Calculated properties

cyclic adsorbate cyclo[CH<sub>2</sub>CH<sub>2</sub>CH<sub>2</sub>CH<sub>2</sub>CH<sub>2</sub>] on a Mo(110) slab / rev-vdW-DF2 (remark: this method missed its lab check on binding energies) / harmonic free energy of adsorption at 10 Pa (200 °C) 0.57 eV / harmonic free energy of adsorption at 10 Pa (300 °C) 0.81 eV / harmonic free energy of adsorption at 10 Pa (400 °C) 1.04 eV